Relaxed structures from a DFT study of As on Si's site at the C core of the basal 90° Shockley partial in SiC (P63mc)

They can include metastable forms and reference structures, such as a clean host or a free molecule. Learned potentials proposed many of the starting structures, and made any amorphous part.

The defect in the dipole's cell (AsC448Si447, net moment 1 μB), relaxed in r2SCAN:
896
Lattice="19.5304 -20.1947 -1.4829 17.7455 20.1947 1.5496 0 0 12.3107" pbc="T T T"
C 7.009 -2.983 -0.085
Si 5.329 -2.257 -0.102
C 19.108 -17.969 -0.027
Si 20.901 -17.344 -0.03
C 20.986 -15.45 -0.008
C 15.692 -15.424 -0.006
Si 17.463 -14.802 -0.003
Si 22.775 -14.824 -0.003
C 17.501 -12.908 0.016
C 22.816 -12.92 0.022
Si 15.736 -12.279 0.018
Si 21.041 -12.285 0.022
Si 26.388 -12.308 0.045
C 10.429 -10.418 0.026
C 15.737 -10.397 0.035
C 21.053 -10.39 0.039
Si 13.963 -9.783 0.035
Si 19.273 -9.76 0.041
Si 24.619 -9.742 0.047
C 8.648 -7.954 0.006
Si 10.42 -7.364 0.039
C 31.815 -5.315 0.032
Si 6.931 -4.859 -0.033
Si 28.181 -4.562 0.04
C 33.741 -2.811 0.002
C 28.171 -2.593 0.014
Si 31.97 -2.145 -0.007
C 26.4 -10.393 0.05
C 13.941 -7.901 0.052
C 19.25 -7.863 0.059
C 24.616 -7.828 0.06
C 29.973 -7.821 0.052
Si 15.698 -7.263 0.06
Si 21.023 -7.229 0.062
Si 26.4 -7.169 0.062
C 10.411 -5.509 0.063
C 15.644 -5.376 0.083
C 20.967 -5.338 0.081
C 26.384 -5.252 0.073
Si 12.14 -4.83 0.083
Si 17.395 -4.729 0.086
Si 22.738 -4.689 0.085
C 12.084 -2.935 0.13
C 17.276 -2.835 0.107
C 22.616 -2.798 0.108
Si 15.487 -2.222 0.117
Si 20.793 -2.185 0.105
Si 26.217 -2.063 0.112
C 15.256 -0.334 0.146
C 20.565 -0.303 0.12
Si 18.769 0.323 0.117
Si 10.32 -2.435 0.153
C 25.813 -0.221 0.236
Si 13.451 0.29 0.17
Si 24.037 0.365 0.157
C 9.861 -0.577 0.442
C 8.303 -0.565 1.093
C 4.438 -2.877 1.449
Si 7.88 -2.403 1.442
C 2.934 -0.318 1.416
C 29.642 -0.19 1.375
Si 4.754 0.294 1.367
C 4.94 2.184 1.431
Si 6.772 2.774 1.437
Si 18.245 -17.333 1.515
C 23.659 -15.47 1.532
C 18.331 -15.441 1.533
Si 14.833 -14.779 1.536
Si 20.11 -14.811 1.535
Si 7.765 -7.358 1.539
C 7.778 -5.497 1.522
C 31.004 -2.757 1.543
Si 2.712 -2.215 1.454
Si 34.672 -2.183 1.535
Si 29.211 -2.036 1.521
C 34.889 -0.291 1.507
Si 36.686 0.333 1.511
Si 31.417 0.384 1.464
C 31.591 2.275 1.516
Si 33.36 2.88 1.525
Si 28.166 3.012 1.536
C 6.821 4.679 1.493
C 28.179 4.867 1.55
Si 29.948 5.445 1.548
Si 10.43 10.446 1.543
C 15.8 12.31 1.532
C 21.099 12.282 1.535
Si 17.584 12.932 1.529
Si 22.87 12.882 1.535
Si 12.242 12.98 1.53
C 17.646 14.824 1.509
C 22.907 14.761 1.512
Si 14.1 15.488 1.508
Si 19.434 15.451 1.503
C 19.557 17.349 1.473
Si 17.812 17.996 1.476
C 14.858 -12.894 1.554
C 20.153 -12.912 1.556
C 25.489 -12.943 1.576
Si 13.091 -12.277 1.556
Si 18.383 -12.283 1.558
Si 23.712 -12.291 1.567
C 13.088 -10.407 1.571
C 18.389 -10.394 1.576
C 23.726 -10.387 1.582
Si 11.313 -9.812 1.568
Si 16.614 -9.767 1.578
Si 21.942 -9.752 1.582
Si 27.291 -9.74 1.592
C 11.302 -7.947 1.578
C 16.588 -7.876 1.596
C 21.928 -7.849 1.598
C 27.297 -7.815 1.598
Si 13.055 -7.305 1.593
Si 18.353 -7.243 1.601
Si 23.708 -7.205 1.602
Si 29.08 -7.161 1.59
C 13.02 -5.426 1.619
C 18.294 -5.355 1.621
C 23.664 -5.309 1.619
C 29.094 -5.231 1.58
Si 9.539 -4.929 1.603
Si 14.757 -4.761 1.627
Si 20.055 -4.713 1.624
Si 30.926 -4.653 1.569
Si 25.446 -4.638 1.621
C 19.931 -2.82 1.643
C 25.347 -2.744 1.649
Si 18.128 -2.202 1.647
Si 23.485 -2.151 1.649
C 10.514 2.139 1.645
C 15.937 2.203 1.644
C 21.245 2.23 1.633
C 26.429 2.387 1.624
Si 12.335 2.796 1.644
Si 17.706 2.839 1.632
Si 22.989 2.873 1.63
C 12.239 4.682 1.601
C 17.614 4.727 1.605
C 22.92 4.76 1.602
Si 8.622 5.296 1.558
Si 14.028 5.342 1.6
Si 19.382 5.365 1.601
Si 24.667 5.424 1.592
C 8.637 7.222 1.553
C 13.993 7.244 1.576
C 19.339 7.258 1.58
C 24.642 7.298 1.577
C 29.955 7.319 1.565
Si 12.205 7.871 1.568
Si 17.561 7.881 1.576
Si 22.87 7.89 1.577
Si 28.18 7.915 1.567
C 12.207 9.781 1.55
C 17.55 9.772 1.556
C 22.856 9.765 1.561
Si 15.777 10.41 1.551
Si 21.089 10.394 1.555
Si 26.397 10.374 1.566
C 9.554 -3.09 1.667
C 14.656 -2.862 1.657
Si 12.878 -2.293 1.679
C 17.915 -0.316 1.659
C 23.2 -0.278 1.687
Si 16.112 0.312 1.675
Si 21.413 0.337 1.661
C 12.632 -0.387 1.76
Si 26.632 0.529 1.812
As 10.726 0.192 1.907
Si 7.47 0.208 2.749
C 5.619 -0.362 2.877
Si 28.819 0.54 2.884
Si 20.901 -17.344 3.048
Si 6.931 -4.861 3.046
C 7.009 -2.984 2.994
Si 5.328 -2.259 2.976
C 32.251 -0.262 3.013
Si 2.073 0.322 2.965
Si 34.04 0.349 3.042
C 7.685 2.104 2.966
C 2.244 2.213 2.986
Si 4.053 2.829 2.979
Si 5.928 5.338 3.034
C 14.978 14.841 3.05
C 20.289 14.807 3.047
Si 22.068 15.418 3.042
Si 16.778 15.466 3.044
C 16.9 17.363 3.021
C 19.108 -17.969 3.051
C 20.986 -15.45 3.07
C 15.692 -15.424 3.072
Si 17.463 -14.802 3.075
Si 22.775 -14.824 3.075
C 17.501 -12.908 3.094
C 22.816 -12.92 3.1
Si 15.736 -12.279 3.096
Si 21.041 -12.285 3.099
Si 26.388 -12.308 3.122
C 10.429 -10.418 3.104
C 15.737 -10.397 3.113
C 21.053 -10.39 3.117
C 26.4 -10.393 3.128
Si 13.963 -9.784 3.113
Si 19.273 -9.76 3.119
Si 24.619 -9.742 3.125
C 8.647 -7.954 3.084
C 13.941 -7.902 3.13
C 19.25 -7.863 3.136
C 24.616 -7.828 3.138
C 29.973 -7.821 3.13
Si 10.42 -7.365 3.117
Si 15.698 -7.263 3.138
Si 21.023 -7.229 3.14
Si 26.4 -7.169 3.14
C 10.411 -5.51 3.141
C 31.815 -5.315 3.11
Si 28.181 -4.562 3.118
C 33.741 -2.811 3.08
C 28.171 -2.593 3.092
Si 31.97 -2.145 3.071
C 34.211 2.24 3.061
C 29.01 2.397 3.057
Si 30.766 2.938 3.06
C 9.528 4.633 3.116
C 14.936 4.713 3.145
C 20.274 4.738 3.143
C 25.545 4.828 3.132
C 30.815 4.816 3.083
Si 11.323 5.306 3.133
Si 16.714 5.357 3.14
Si 22.033 5.379 3.138
Si 27.302 5.459 3.097
C 11.311 7.223 3.109
C 16.671 7.253 3.118
C 21.995 7.267 3.118
C 27.295 7.324 3.104
Si 9.531 7.873 3.094
Si 14.887 7.878 3.113
Si 20.221 7.882 3.116
Si 25.52 7.906 3.113
C 9.537 9.792 3.082
C 14.882 9.774 3.093
C 20.207 9.767 3.097
C 25.511 9.771 3.106
Si 13.105 10.421 3.087
Si 18.439 10.404 3.092
Si 23.738 10.381 3.098
C 13.127 12.33 3.072
C 18.458 12.299 3.071
C 23.739 12.257 3.08
Si 14.92 12.947 3.068
Si 20.233 12.916 3.069
C 15.645 -5.376 3.162
C 20.967 -5.338 3.158
C 26.384 -5.252 3.151
Si 12.141 -4.832 3.164
Si 17.395 -4.729 3.164
Si 22.738 -4.689 3.163
C 12.084 -2.938 3.21
C 17.276 -2.835 3.185
C 22.616 -2.798 3.185
Si 10.317 -2.453 3.242
Si 15.487 -2.222 3.2
Si 20.793 -2.185 3.183
Si 26.217 -2.063 3.189
C 15.258 -0.334 3.225
C 20.565 -0.303 3.197
Si 18.769 0.323 3.195
Si 24.037 0.365 3.235
C 13.246 2.172 3.196
C 18.602 2.216 3.174
C 23.862 2.259 3.173
Si 9.527 2.716 3.156
Si 15.029 2.824 3.179
Si 20.359 2.851 3.168
Si 25.572 2.96 3.161
C 25.813 -0.221 3.314
Si 13.454 0.287 3.293
C 9.873 -0.625 3.603
C 8.307 -0.564 4.172
Si 4.755 0.294 4.448
C 4.438 -2.877 4.528
Si 7.881 -2.403 4.521
Si 2.712 -2.215 4.532
C 2.935 -0.318 4.494
C 29.642 -0.19 4.453
Si 31.417 0.384 4.542
C 4.939 2.184 4.509
Si 6.771 2.772 4.519
C 18.013 19.892 4.531
Si 18.245 -17.333 4.593
C 23.658 -15.47 4.61
C 18.331 -15.441 4.61
Si 14.833 -14.78 4.614
Si 20.11 -14.811 4.613
C 14.858 -12.894 4.632
C 20.153 -12.912 4.634
Si 13.091 -12.277 4.634
Si 18.383 -12.283 4.636
Si 23.712 -12.291 4.644
C 13.088 -10.407 4.648
Si 11.313 -9.813 4.646
Si 7.765 -7.358 4.617
C 7.777 -5.499 4.6
Si 30.926 -4.653 4.647
C 31.004 -2.757 4.62
Si 34.672 -2.183 4.613
Si 29.211 -2.036 4.599
C 34.889 -0.291 4.584
Si 36.686 0.333 4.589
C 31.591 2.275 4.593
Si 33.36 2.88 4.602
Si 28.166 3.012 4.613
C 6.821 4.678 4.571
C 28.179 4.867 4.627
Si 8.623 5.296 4.64
Si 29.948 5.445 4.626
C 8.637 7.223 4.631
C 29.955 7.319 4.642
Si 12.205 7.871 4.647
Si 28.18 7.915 4.645
C 12.207 9.781 4.628
C 17.55 9.771 4.634
C 22.856 9.765 4.639
Si 10.43 10.446 4.621
Si 15.777 10.41 4.629
Si 21.089 10.394 4.633
Si 26.397 10.374 4.644
C 15.8 12.31 4.61
C 21.099 12.282 4.612
Si 17.584 12.932 4.607
Si 22.87 12.882 4.613
Si 12.242 12.98 4.608
C 17.646 14.824 4.586
C 22.907 14.761 4.59
Si 14.1 15.488 4.586
Si 19.434 15.451 4.581
C 19.557 17.349 4.55
Si 17.812 17.996 4.554
C 25.489 -12.943 4.654
C 18.389 -10.394 4.654
C 23.726 -10.387 4.66
Si 16.614 -9.767 4.656
Si 21.942 -9.752 4.66
Si 27.291 -9.74 4.67
C 11.302 -7.947 4.656
C 16.588 -7.876 4.674
C 21.928 -7.849 4.676
C 27.297 -7.815 4.676
Si 13.055 -7.305 4.672
Si 18.353 -7.243 4.678
Si 23.708 -7.205 4.68
Si 29.08 -7.161 4.668
C 13.019 -5.427 4.698
C 18.294 -5.355 4.699
C 23.664 -5.309 4.696
C 29.094 -5.231 4.658
Si 9.539 -4.931 4.685
Si 14.754 -4.757 4.705
Si 20.055 -4.713 4.701
Si 25.446 -4.638 4.698
C 14.651 -2.86 4.735
C 19.931 -2.821 4.721
C 25.347 -2.744 4.726
Si 18.128 -2.202 4.725
Si 23.485 -2.151 4.727
C 17.915 -0.316 4.737
Si 21.413 0.337 4.738
C 10.508 2.081 4.72
C 15.937 2.203 4.722
C 21.245 2.23 4.71
C 26.429 2.387 4.701
Si 12.306 2.777 4.723
Si 17.704 2.839 4.71
Si 22.989 2.873 4.707
C 12.236 4.674 4.679
C 17.614 4.727 4.683
C 22.92 4.76 4.68
Si 14.024 5.337 4.678
Si 19.382 5.365 4.678
Si 24.667 5.424 4.669
C 13.992 7.241 4.654
C 19.339 7.258 4.657
C 24.642 7.298 4.655
Si 17.56 7.881 4.654
Si 22.87 7.89 4.654
C 9.55 -3.097 4.753
Si 12.872 -2.266 4.76
C 12.576 -0.377 4.837
C 23.2 -0.278 4.764
Si 16.113 0.31 4.756
Si 26.632 0.529 4.89
Si 10.717 0.192 5.002
Si 7.484 0.21 5.832
C 5.621 -0.36 5.955
Si 2.073 0.322 6.043
Si 28.819 0.54 5.962
C 7.684 2.106 6.045
C 19.108 -17.969 6.129
Si 20.901 -17.344 6.125
C 20.986 -15.45 6.148
C 15.692 -15.424 6.15
Si 6.931 -4.858 6.125
C 7.009 -2.981 6.073
Si 5.329 -2.256 6.055
Si 31.97 -2.145 6.148
C 32.251 -0.262 6.09
Si 34.04 0.349 6.12
C 2.244 2.213 6.064
C 34.211 2.24 6.139
C 29.01 2.397 6.135
Si 4.053 2.829 6.057
Si 30.766 2.938 6.138
Si 5.928 5.337 6.112
C 13.127 12.33 6.149
C 18.458 12.299 6.149
Si 14.92 12.947 6.146
Si 20.233 12.917 6.147
C 14.978 14.841 6.127
C 20.289 14.807 6.124
Si 22.068 15.419 6.121
Si 16.778 15.466 6.122
C 16.9 17.363 6.098
Si 17.463 -14.802 6.153
Si 22.775 -14.824 6.153
C 17.501 -12.908 6.172
C 22.816 -12.92 6.178
Si 15.736 -12.279 6.174
Si 21.041 -12.285 6.177
Si 26.389 -12.308 6.2
C 10.429 -10.418 6.182
C 15.737 -10.397 6.191
C 21.053 -10.39 6.195
C 26.4 -10.393 6.205
Si 13.963 -9.783 6.191
Si 19.273 -9.76 6.196
Si 24.619 -9.742 6.203
C 8.648 -7.954 6.162
C 13.941 -7.902 6.208
C 19.25 -7.863 6.214
C 24.616 -7.828 6.216
C 29.973 -7.821 6.207
Si 10.42 -7.365 6.195
Si 15.697 -7.262 6.216
Si 21.023 -7.229 6.218
Si 26.4 -7.169 6.217
C 10.412 -5.512 6.22
C 15.644 -5.376 6.239
C 20.967 -5.338 6.236
C 26.384 -5.252 6.229
C 31.815 -5.315 6.188
Si 12.139 -4.825 6.241
Si 17.394 -4.729 6.242
Si 22.738 -4.689 6.24
Si 28.181 -4.562 6.195
C 33.741 -2.811 6.157
C 28.171 -2.593 6.169
Si 9.539 2.697 6.217
Si 20.358 2.851 6.246
Si 25.572 2.96 6.239
C 9.528 4.627 6.193
C 14.935 4.711 6.222
C 20.274 4.738 6.221
C 25.545 4.828 6.209
C 30.815 4.816 6.161
Si 11.321 5.303 6.209
Si 16.712 5.356 6.218
Si 22.033 5.379 6.216
Si 27.302 5.459 6.175
C 11.311 7.222 6.186
C 16.671 7.253 6.195
C 21.995 7.267 6.196
C 27.295 7.324 6.182
Si 9.531 7.873 6.171
Si 14.886 7.876 6.19
Si 20.221 7.882 6.193
Si 25.52 7.906 6.19
C 9.537 9.792 6.16
C 14.882 9.774 6.17
C 20.207 9.767 6.175
C 25.511 9.771 6.184
Si 13.105 10.421 6.165
Si 18.439 10.404 6.169
Si 23.738 10.381 6.176
C 23.738 12.256 6.157
C 12.083 -2.936 6.286
C 17.275 -2.835 6.263
C 22.616 -2.798 6.263
Si 10.321 -2.416 6.317
Si 15.484 -2.221 6.276
Si 20.793 -2.185 6.261
Si 26.217 -2.063 6.267
C 15.252 -0.334 6.301
C 20.565 -0.303 6.275
Si 18.769 0.323 6.273
Si 24.037 0.365 6.313
C 13.243 2.171 6.272
C 18.602 2.216 6.252
C 23.863 2.259 6.25
Si 15.022 2.822 6.256
C 25.813 -0.221 6.392
Si 13.432 0.28 6.353
C 9.896 -0.578 6.613
C 8.311 -0.56 7.255
C 29.642 -0.19 7.53
Si 4.757 0.294 7.524
C 4.438 -2.876 7.605
Si 7.888 -2.395 7.598
Si 2.712 -2.214 7.609
C 2.935 -0.318 7.572
Si 31.417 0.384 7.619
C 4.939 2.184 7.587
Si 6.774 2.772 7.594
C 6.821 4.678 7.648
C 19.557 17.349 7.628
Si 17.812 17.996 7.631
C 18.013 19.892 7.608
Si 18.245 -17.333 7.67
C 23.658 -15.47 7.687
C 18.331 -15.441 7.688
Si 14.833 -14.78 7.692
Si 20.11 -14.811 7.691
C 14.858 -12.894 7.71
C 20.153 -12.912 7.712
C 25.489 -12.943 7.731
Si 13.091 -12.277 7.712
Si 18.383 -12.283 7.714
Si 23.712 -12.291 7.722
C 13.088 -10.407 7.726
C 18.389 -10.394 7.731
C 23.726 -10.387 7.737
Si 11.313 -9.812 7.724
Si 16.614 -9.767 7.733
Si 21.942 -9.752 7.737
Si 27.291 -9.74 7.748
C 11.302 -7.947 7.734
Si 7.766 -7.356 7.694
Si 13.054 -7.303 7.749
Si 29.08 -7.161 7.745
C 7.779 -5.497 7.677
C 29.094 -5.231 7.735
Si 30.926 -4.653 7.724
C 31.004 -2.757 7.698
Si 34.672 -2.183 7.691
Si 29.211 -2.036 7.677
C 34.889 -0.291 7.662
Si 36.686 0.333 7.666
C 31.591 2.275 7.671
Si 33.36 2.88 7.68
Si 28.166 3.012 7.691
C 28.179 4.867 7.705
Si 8.625 5.293 7.714
Si 24.667 5.424 7.747
Si 29.948 5.445 7.704
C 8.637 7.222 7.709
C 13.992 7.241 7.732
C 19.339 7.258 7.735
C 24.642 7.298 7.732
C 29.955 7.318 7.72
Si 12.205 7.87 7.723
Si 17.56 7.881 7.731
Si 22.87 7.89 7.732
Si 28.18 7.915 7.722
C 12.207 9.78 7.706
C 17.55 9.771 7.711
C 22.856 9.765 7.717
Si 10.43 10.446 7.699
Si 15.777 10.41 7.706
Si 21.089 10.394 7.711
Si 26.397 10.374 7.722
C 15.8 12.31 7.687
C 21.099 12.282 7.69
Si 17.584 12.932 7.684
Si 22.87 12.883 7.691
Si 12.242 12.98 7.686
C 17.646 14.824 7.664
C 22.908 14.762 7.668
Si 14.1 15.488 7.663
Si 19.434 15.451 7.658
C 16.588 -7.875 7.751
C 21.928 -7.849 7.754
C 27.297 -7.815 7.753
Si 18.353 -7.243 7.756
Si 23.708 -7.205 7.757
C 13.019 -5.426 7.775
C 18.294 -5.355 7.776
C 23.664 -5.309 7.774
Si 9.541 -4.924 7.759
Si 14.753 -4.755 7.782
Si 20.055 -4.713 7.779
Si 25.446 -4.638 7.776
C 9.556 -3.09 7.825
C 14.65 -2.86 7.812
C 19.931 -2.82 7.798
C 25.347 -2.744 7.804
Si 12.87 -2.263 7.835
Si 18.127 -2.201 7.802
Si 23.485 -2.151 7.805
C 17.913 -0.316 7.814
C 23.2 -0.278 7.842
Si 16.108 0.31 7.83
Si 21.413 0.337 7.816
C 10.509 2.084 7.8
C 15.936 2.203 7.799
C 21.245 2.23 7.788
C 26.429 2.387 7.779
Si 12.304 2.774 7.798
Si 17.703 2.839 7.787
Si 22.989 2.873 7.785
C 12.236 4.674 7.756
C 17.614 4.727 7.761
C 22.92 4.76 7.758
Si 14.022 5.336 7.755
Si 19.382 5.365 7.756
C 12.575 -0.378 7.916
Si 10.707 0.186 8.048
Si 26.632 0.529 7.967
Si 7.487 0.208 8.905
C 5.622 -0.36 9.033
Si 28.819 0.54 9.039
C 7.011 -2.981 9.149
Si 5.331 -2.255 9.131
Si 2.073 0.322 9.12
C 7.685 2.106 9.122
C 2.244 2.213 9.142
Si 4.053 2.829 9.133
C 19.108 -17.969 9.206
Si 20.901 -17.344 9.203
C 20.986 -15.45 9.226
C 15.692 -15.424 9.227
Si 17.463 -14.802 9.23
Si 22.775 -14.824 9.23
C 17.501 -12.908 9.249
C 8.648 -7.954 9.239
Si 6.932 -4.857 9.201
C 33.741 -2.811 9.235
C 28.171 -2.593 9.247
Si 31.97 -2.145 9.226
C 32.251 -0.262 9.168
Si 34.04 0.349 9.198
C 34.211 2.24 9.217
C 29.01 2.397 9.213
Si 30.766 2.938 9.215
C 30.815 4.816 9.238
Si 5.928 5.338 9.188
Si 9.531 7.872 9.248
C 9.537 9.792 9.238
C 14.882 9.774 9.248
Si 13.105 10.421 9.242
Si 18.439 10.404 9.247
C 13.127 12.33 9.227
C 18.458 12.299 9.227
C 23.739 12.257 9.235
Si 14.92 12.947 9.223
Si 20.233 12.917 9.225
C 14.978 14.841 9.205
C 20.289 14.807 9.202
Si 22.068 15.419 9.198
Si 16.778 15.466 9.2
C 16.9 17.363 9.176
C 22.816 -12.92 9.255
Si 15.736 -12.279 9.251
Si 21.041 -12.285 9.255
Si 26.388 -12.308 9.277
C 10.429 -10.418 9.259
C 15.737 -10.397 9.268
C 21.053 -10.39 9.272
C 26.4 -10.393 9.283
Si 13.963 -9.783 9.268
Si 19.273 -9.76 9.274
Si 24.619 -9.742 9.28
C 13.941 -7.901 9.285
C 19.25 -7.863 9.292
C 24.616 -7.828 9.293
C 29.973 -7.821 9.285
Si 10.42 -7.363 9.272
Si 15.697 -7.262 9.293
Si 21.023 -7.229 9.295
Si 26.4 -7.169 9.295
C 10.412 -5.509 9.296
C 15.644 -5.375 9.316
C 20.967 -5.338 9.314
C 26.384 -5.252 9.306
C 31.815 -5.315 9.265
Si 12.139 -4.824 9.317
Si 17.394 -4.728 9.319
Si 22.738 -4.689 9.318
Si 28.181 -4.562 9.273
C 17.275 -2.835 9.34
C 22.616 -2.798 9.341
Si 20.793 -2.185 9.338
Si 26.217 -2.063 9.345
Si 18.768 0.323 9.349
C 13.244 2.172 9.35
C 18.602 2.216 9.329
C 23.863 2.259 9.328
Si 9.539 2.699 9.284
Si 15.022 2.822 9.332
Si 20.358 2.851 9.323
Si 25.572 2.96 9.316
C 9.528 4.629 9.271
C 14.935 4.712 9.3
C 20.274 4.738 9.299
C 25.545 4.828 9.287
Si 11.321 5.303 9.284
Si 16.712 5.356 9.295
Si 22.033 5.379 9.293
Si 27.302 5.459 9.252
C 11.311 7.223 9.264
C 16.671 7.253 9.273
C 21.995 7.267 9.274
C 27.295 7.324 9.26
Si 14.886 7.877 9.267
Si 20.221 7.882 9.271
Si 25.52 7.906 9.268
C 20.207 9.767 9.252
C 25.511 9.771 9.262
Si 23.738 10.381 9.253
C 12.083 -2.935 9.364
Si 10.321 -2.413 9.388
Si 15.484 -2.22 9.352
C 15.251 -0.333 9.379
C 20.565 -0.303 9.353
Si 13.432 0.282 9.421
Si 24.037 0.365 9.39
C 25.813 -0.221 9.469
C 9.894 -0.578 9.686
C 8.308 -0.559 10.336
C 2.934 -0.318 10.649
C 29.642 -0.19 10.608
Si 4.755 0.293 10.599
Si 18.245 -17.333 10.748
C 4.438 -2.877 10.682
Si 7.884 -2.395 10.674
Si 2.712 -2.214 10.687
C 34.889 -0.291 10.74
Si 36.686 0.333 10.744
Si 31.417 0.384 10.697
C 4.939 2.184 10.664
C 31.591 2.275 10.749
Si 6.772 2.773 10.667
C 6.821 4.679 10.726
C 17.646 14.824 10.742
C 22.908 14.762 10.745
Si 14.1 15.488 10.741
Si 19.434 15.451 10.736
C 19.557 17.349 10.706
Si 17.812 17.996 10.709
C 18.013 19.892 10.686
C 23.659 -15.47 10.765
C 18.331 -15.441 10.766
Si 14.833 -14.779 10.77
Si 20.11 -14.811 10.768
C 14.858 -12.894 10.787
C 20.153 -12.912 10.79
C 25.489 -12.943 10.809
Si 13.091 -12.277 10.789
Si 18.383 -12.283 10.791
Si 23.712 -12.291 10.8
C 13.088 -10.407 10.804
C 18.389 -10.394 10.809
C 23.726 -10.387 10.815
Si 11.313 -9.812 10.801
Si 16.614 -9.767 10.811
Si 21.942 -9.752 10.815
Si 27.291 -9.74 10.825
C 11.302 -7.947 10.811
C 16.588 -7.876 10.829
C 21.928 -7.849 10.831
C 27.297 -7.815 10.831
Si 7.766 -7.356 10.771
Si 13.055 -7.304 10.826
Si 18.353 -7.243 10.833
Si 23.708 -7.205 10.835
Si 29.08 -7.161 10.823
C 7.779 -5.497 10.755
C 29.094 -5.231 10.813
Si 9.54 -4.925 10.835
Si 30.926 -4.653 10.802
C 31.004 -2.757 10.776
Si 34.672 -2.183 10.768
Si 29.211 -2.036 10.754
Si 33.36 2.88 10.758
Si 28.166 3.012 10.769
C 12.237 4.676 10.834
C 17.614 4.727 10.838
C 22.92 4.76 10.835
C 28.179 4.867 10.783
Si 8.623 5.296 10.788
Si 14.024 5.338 10.832
Si 19.382 5.365 10.833
Si 24.667 5.424 10.825
Si 29.948 5.445 10.782
C 8.637 7.222 10.786
C 13.992 7.242 10.809
C 19.339 7.258 10.813
C 24.642 7.298 10.81
C 29.955 7.318 10.798
Si 12.205 7.871 10.8
Si 17.56 7.881 10.808
Si 22.87 7.89 10.81
Si 28.18 7.915 10.8
C 12.207 9.781 10.783
C 17.55 9.772 10.789
C 22.856 9.765 10.795
Si 10.43 10.446 10.776
Si 15.777 10.41 10.784
Si 21.089 10.395 10.788
Si 26.397 10.374 10.799
C 15.8 12.31 10.765
C 21.099 12.282 10.768
Si 17.584 12.932 10.762
Si 22.87 12.883 10.769
Si 12.242 12.98 10.763
C 13.019 -5.426 10.852
C 18.294 -5.355 10.853
C 23.664 -5.309 10.852
Si 14.754 -4.756 10.859
Si 20.055 -4.713 10.856
Si 25.446 -4.638 10.854
C 9.554 -3.087 10.9
C 14.65 -2.859 10.89
C 19.931 -2.82 10.876
C 25.347 -2.744 10.882
Si 12.871 -2.264 10.909
Si 18.128 -2.202 10.879
Si 23.485 -2.151 10.882
C 17.914 -0.316 10.891
C 23.2 -0.278 10.92
Si 16.111 0.311 10.904
Si 21.413 0.337 10.894
C 10.511 2.089 10.876
C 15.937 2.203 10.876
C 21.245 2.23 10.866
C 26.429 2.387 10.857
Si 12.307 2.78 10.872
Si 17.704 2.839 10.864
Si 22.989 2.873 10.863
C 12.575 -0.375 10.993
Si 26.632 0.529 11.045
Si 10.715 0.198 11.098
Si 7.476 0.21 11.976
C 5.619 -0.361 12.11
Si 28.819 0.54 12.117
C 32.251 -0.262 12.246
Si 2.073 0.322 12.197
C 7.683 2.106 12.199
C 2.244 2.213 12.219
Si 4.053 2.829 12.211
Si 34.04 0.349 12.276
C 34.211 2.24 12.294
C 29.01 2.397 12.29
Si 9.526 2.709 12.343
Si 30.766 2.938 12.293
C 9.528 4.63 12.349
C 30.815 4.816 12.316
Si 5.928 5.338 12.266
Si 27.302 5.459 12.33
C 11.311 7.223 12.342
C 27.295 7.324 12.337
Si 9.531 7.873 12.326
Si 14.887 7.878 12.345
Si 20.221 7.882 12.348
Si 25.52 7.906 12.346
C 9.537 9.792 12.315
C 14.882 9.774 12.326
C 20.207 9.767 12.33
C 25.511 9.771 12.339
Si 13.105 10.421 12.32
Si 18.439 10.404 12.325
Si 23.738 10.381 12.331
C 13.127 12.33 12.305
C 18.458 12.299 12.304
C 23.739 12.257 12.313
Si 14.92 12.947 12.301
Si 20.233 12.917 12.302
C 14.978 14.841 12.283
C 20.289 14.807 12.28
Si 22.068 15.419 12.275
Si 16.778 15.466 12.277
C 16.9 17.363 12.254
C 13.247 2.175 12.426
C 18.602 2.216 12.407
C 23.862 2.259 12.406
Si 15.029 2.825 12.41
Si 20.359 2.851 12.401
Si 25.572 2.96 12.394
C 14.936 4.713 12.377
C 20.274 4.738 12.376
C 25.545 4.828 12.365
Si 11.322 5.306 12.361
Si 16.714 5.357 12.372
Si 22.033 5.379 12.371
C 16.671 7.254 12.35
C 21.995 7.267 12.352
C 18.013 19.892 13.764
